Calculations on rhombohedral lanthanum scandium aluminum oxide LaScAl2O6 in R32 with LDA yield an atomic volume of 9.9 Å³ per atom.